amorphous mixed oxide of indium, gallium and zinc in the atomic proportions 1:1:2, O atom (bonded to 1 Ga and 2 Zn at 1.84 to 1.93 Å) (the lower in coupling of 2 such), pristine structure from quench run 5
functional: LAK on r²SCAN geometries
remark: such values missed their lab check; a learned potential made the glass
¹⁷O quadrupole coupling constant (C_Q): 3.98 MHz

Ru(cyclo[C(CHCH3)CHCHCHCH])(EtCp) adsorbed on Ru(0001)
functional: rev-vdW-DF2
shortest Ru-Ru bond length at the adsorbate/surface interface: 2.56 angstrom
minimum adsorbate–surface C–Ru distance: 2.15 angstrom
length of the longest C-C bond within the adsorbed species: 1.52 angstrom
r_max(Ru–C), adsorbate-internal bonds: 2.34 angstrom
d(Ru–H) in the adsorbate: 1.86 angstrom
d(C–H) in the adsorbate: 1.15 angstrom

surface reaction SiClN(CH3)2(a) → SiN(CH3)2(a) + Cl(a) on the Si termination of hexagonal MoSi2(10-11)
functional: harmonic transition-state theory on r²SCAN+rVV10//rev-vdW-DF2
remark: the same calculation in rev-vdW-DF2 missed its lab check on barriers
log10 kf(200 °C) in s⁻¹: 6.8
log10 kf(300 °C) in s⁻¹: 8.0
log10 kf(400 °C) in s⁻¹: 8.8
base-10 logarithm of the per-site reverse rate constant in s⁻¹ at 300 °C and unit coverages: 3.6

layered hexagonal polymorph of Al0.67Sc0.33N (kept unbuckled) with magnesium on 6.25% of the metal sites and 2.08% of the nitrogen sites vacant for charge balance, σ = 0, single SQS configuration, Al29Sc16Mg3N47
functional: r²SCAN+rVV10
remark: not checked against measurements
lattice parameter a: 3.455 angstrom
unit-cell edge c: 4.281 angstrom

gaseous Y(SH)2, name: bis(sulfanyl)yttrium
functional: binary-encounter-Bethe (BEB) theory on Hartree-Fock orbitals with an ωB97M-V threshold
remark: not checked against measurements; Hartree-Fock's electronic state may differ from DFT's
total electron impact ionisation cross-section at 8 eV: 0.575 Å²
total electron impact ionisation cross-section at 10 eV: 1.18 Å²
total electron impact ionisation cross-section at 12 eV: 2.56 Å²
total electron impact ionisation cross-section at 15 eV: 4.87 Å²
total electron impact ionisation cross-section at 20 eV: 8.10 Å²
total electron impact ionisation cross-section at 30 eV: 11.4 Å²

TS2 for Y–O cleavage in Y(OH)F(H2O)-OY(OH)2(H2O) (Y2O3 cluster model) by HF + H3O⁺ in water, 3 further explicit waters, etchant at 1 mol/L, its parts already together, a path on which the metal first binds the new group; at this point: Y-O breaks
functional: B3LYP-D4/C-PCM
internuclear distance of the scissile Y–O bond to the leaving group: 3.196 angstrom
imaginary-mode frequency νi (magnitude): 121 1/cm

H–Si(100)(2×1) with one Si–H bond per dimer atom, C atom (in C5H5Mg; bonded to H, 2 C and Mg; one of 5 alike) of the adsorbed product of the step Si-H* + MgCp2 → Si-Mg(C5H5)* + CpH, areal coverage of 0.85 per square nanometer
functional: HSE06 ΔSCF on r²SCAN+rVV10 geometries
remark: not checked against measurements; the product may have lower forms
C 1s BE shift from Cp2Mg vapor (reference atom: C bonded to H, 2 C and Mg): -0.44 eV

one Zr atom on substrate-free graphene with a V6 hole (one C6 ring removed) and one H attached to each of its 6 rim atoms
functional: HSE06+rVV10 on r²SCAN+rVV10 geometries
remark: the same calculation in r2SCAN+rVV10 missed its lab check; a site away from the opening is lower
maximum binding energy over all sites, relative to the free atom (positive = bound): 2.40 eV
energy of the lowest-energy site referenced to the adatom on the pristine sheet: -0.40 eV

the reaction cyclo[C(CH2CH3)(O)CHCCHCH]* + O* → cyclo[C(CH2CH3)(O)CCCHCH]* + OH* on Rh(211)
functional: harmonic transition-state theory on rev-vdW-DF2
remark: this method missed its lab check on barriers
log10 of the forward rate coefficient in s⁻¹ per surface site at 200 °C, for unit coverages of the reactants: 4.2
log10 of the forward rate coefficient in s⁻¹ per surface site at 300 °C, for unit coverages of the reactants: 5.8
log10 of the forward rate coefficient in s⁻¹ per surface site at 400 °C, for unit coverages of the reactants: 6.9
base-10 logarithm of the per-site reverse rate constant in s⁻¹ at 300 °C and unit coverages: 2.5

2H-WS2:Cl (P63/mmc, [Cl] = 5.7×10²⁰ cm⁻³, 1.56% of S sites), non-SOC calculation, bulk layered phase, ordered array of charge-neutral dopants, undoped lattice constants from r2SCAN+rVV10
functional: LAK on r²SCAN+rVV10 geometries
remark: not checked against measurements
calculated undoped host band gap: 1.193 eV

reaction Mo(CH2CHCH2)Cp(CO)2* → Mo(CH2CHCH2)(CO)2* + (Cp)* on Mo(110) precovered with 1.7 (Cp) per nm², 1.75 nm² surface supercell
functional: RPBE//rev-vdW-DF2
remark: an adsorbed state may be short-lived; a lower path may have been missed; only an estimate, as no saddle converged; DFT didn't follow the whole path
forward activation barrier from the adsorbed reactant: 2.02 eV

OH/H-terminated Ge(100)-(2×1) (one of each per dimer, all OH on the same side of the dimer row), band of the skeletal bend at Ge bonded to three Ge and O (mixed with the Hf-O stretch of OH bonded to Ge and Hf; antisymmetric Hf-Cl stretch of Cl bonded to Hf; one mode per cell) at the reacting site after the step O-H* + HfCl4 → O-HfCl3* + HCl, 1.3 nm² supercell
functional: r²SCAN+rVV10
remark: the product may have lower forms
harmonic frequency ω: 373 1/cm
harmonic frequency with H replaced by D: 366 1/cm

hydrogen interstitial (H_i) in low-density amorphous InGaZnO4, density 5.24 g/cc, average of all samples
functional: HISS
remark: a learned potential made the glass; not checked against measurements; some of its traps are shallow in r2SCAN, and may ionise in a larger cell
depth of the thermodynamic transition level ε(+1/-1) below the CBM, using the most stable site for each charge: 0.00 eV

Al–O bond cleavage by Cl⁻ in the aluminum silicate cluster model Al(OH)2(H2O)-OSi(OH)3 in aqueous solution, with 3 extra explicit water molecules and 1 M etchant, route where the new group first attaches to the metal
functional: ωB97M-V/C-PCM//B3LYP-D4
remark: this method missed its lab check; includes the metal's uptake of water; the metal may hold too few waters; forms with a further bridge, which can be much lower, were left out
ΔG of the reactant complex vs. separated reactants (25 °C): -21.9 kJ/mol
ΔG‡(TS1) vs. separated reactants (Al–Cl formation + H transfer, 25 °C): 22.8 kJ/mol
G_rel of the intermediate after coordination of a new non-water ligand to the metal and before bond cleavage (25 °C, reference: separated reactants): 9.9 kJ/mol
free energy of the second transition state (Al–O bond breaking) relative to the isolated reactants at 25 °C: 29.8 kJ/mol
ΔG of the product complex vs. separated reactants (25 °C): 8.5 kJ/mol

methylated amorphous SiO2 with 2.8 Si-CH3/nm² and 1.4 OH/nm² (model of SiOCH), reaction [C2H3O2]* + Ru(dmpd)2 → dmpd* + [C2H3O2]Ru(dmpd) (Ru(dmpd)2 = bis(2,4-dimethylpentadienyl)ruthenium) at a full inhibitor layer of acetic acid (bound by AcOH + OH* → C2H3O2* + H2O; 0.7 per nm²), 1.45 nm² surface unit cell
functional: optB88-vdW//r²SCAN+rVV10
remark: not checked against measurements; one patch of a glass that a learned potential made; the slab may have a lower form
reaction energy from the separated reactants to the separated products: 1.39 eV

dissociation of adsorbed CH3Cl into CH3* and Cl* on Al-terminated RuAl(100)
functional: r²SCAN+rVV10//rev-vdW-DF2
remark: not checked against measurements
energy of reaction with all species adsorbed separately: -2.25 eV